Computed values

TiNbCo6 [P-6m2]
functional: AM05
near-Fermi-level density of states (DOS, window half-width ≈ 0.2 eV): 1.265 states/eV per atom
maximum spin magnetic moment on a single atom: 0.001 Bohr magnetons

La2MnSiO6 [P4/mmm]
functional: PBEsol
near-Fermi-level density of states (DOS, window half-width ≈ 0.2 eV): 0.209 states/eV per atom
spin polarisation of the electronic states near the Fermi level: -68.04 %
maximum spin magnetic moment on a single atom: 3.020 Bohr magnetons

CSi3 [P3m1], +1% uniaxial strain along [0001]
functional: PBEsol
near-Fermi-level density of states (DOS, window half-width ≈ 0.2 eV): 0.259 states/eV per atom
mean carrier speed at the Fermi energy: 5.934 10⁵ m/s
energy difference ΔE with respect to the unstrained lattice: 1.248 meV/atom
tension-positive uniaxial stress: 2.056 GPa

TaWRh3Cu [R3m], on the lattice of TaWCo3Cu
functional: LDA
near-Fermi-level density of states (DOS, window half-width ≈ 0.2 eV): 0.870 states/eV per atom

FeNi [Pm-3m]
functional: PBEsol
near-Fermi-level density of states (DOS, window half-width ≈ 0.2 eV): 1.590 states/eV per atom
mean carrier speed at the Fermi energy: 2.612 10⁵ m/s
spin polarisation of the electronic states near the Fermi level: -78.43 %
maximum spin magnetic moment on a single atom: 2.735 Bohr magnetons
observed: Fe0.5Ni0.5 (alloy, Fm-3m): ordered moment = 2.54 μB (single crystal, for Fe, 300 K, disordered, neutron scattering)

MnP-type NiSi, -1.2% uniaxial strain along [001]
functional: PBE
near-Fermi-level density of states (DOS, window half-width ≈ 0.2 eV): 0.268 states/eV per atom
energy difference ΔE with respect to the unstrained lattice: 0.564 meV/atom
tension-positive uniaxial stress: -1.328 GPa

InAuSb2 [P-4m2]
functional: r²SCAN
near-Fermi-level density of states (DOS, window half-width ≈ 0.2 eV): 0.483 states/eV per atom
mean carrier speed at the Fermi energy: 6.983 10⁵ m/s
GH: 8.11 GPa
aggregate Young's modulus Y (VRH): 23.15 GPa
c11: 74.30 GPa
c12: 35.46 GPa

delta2-MoN, +3% uniaxial strain along [1-100]
functional: r²SCAN
near-Fermi-level density of states (DOS, window half-width ≈ 0.2 eV): 0.467 states/eV per atom
mean carrier speed at the Fermi energy: 6.883 10⁵ m/s